DFT results

Compound	Symmetry	Theory	Result
Zn₂BeMgS₄	P3m1, no. 156	HSE06	calculated smallest direct gap 3.998 eV
Pt₂CdSi₂	C2/m, no. 12	PBEsol	bulk modulus 151 GPa